Computed values

## H/Si(110) at 1 ML coverage (one H atop each surface Si), cell's unreacted Si-H bonds (7, held in place) around the step Si-H* + MoO2Cl2 → Si-MoO2Cl* + HCl, in-plane cell area of 1.3 nm²
PBEsol Born charges results
remark: not checked against measurements; the product may have lower forms; rough, from few k-points
combined infrared band strength of their stretches following the step, for polarisation normal to the surface: 26 km/mol

## hydroxylated α-Al2O3(0001) slab bearing 15.3 bridging OH per square nanometer of surface, cell's unreacted O-H bonds (17, held in place) around the step O-H* + SiCl4 → O-SiCl3* + HCl, in-plane cell area of 1.4 nm²
PBEsol Born charges results
remark: not checked against measurements; rough, from few k-points
total integrated IR intensity of their stretching bands before the step (out-of-plane polarization): 97 km/mol